DFT results

We ran HSE on ordered Ga0.5Al0.5As (P3m1, No. 156) (on the lattice of GaAlP2) and found that its electron band mass is 0.27 m_0.
We ran vdW-DF-cx on ordered Mg0.5Cd0.5SnO3 (R3, No. 146) and found that its electron band mass is 0.24 m_0.
We ran r2SCAN+D3(BJ) on NbOBrI2 (C2/m) (+1% biaxial strain in the (010) plane, other dimensions held) and found that its electron band mass is 2.13 m_0.
We ran rev-vdW-DF2 on O2IF (Cc, No. 9) (remark: doubtful: it relaxed to a cell whose proportions differ from the given one's by over 8%) and found that its electron band mass is 0.87 m_0.
We ran LAK on Ga2B2P3Sb (R3m, No. 160) (+3% biaxial strain in the (0001) plane) and found that its electron band mass is 0.22 m_0.
We ran HSE06+D3(BJ) on C7H10O5 (P21) and found that its electron band mass is 3.35 m_0.
We ran r2SCAN+rVV10 on C4H12Br4FeAs (F-43m, No. 216) (at 2 GPa) (remark: doubtful) and found that its electron band mass is 6.47 m_0.
We ran rVV10 on F (fluorine) (R-3m, No. 166) (at 8 GPa) (remark: doubtful: two programs disagree under rVV10) and found that its electron band mass is 1.03 m_0.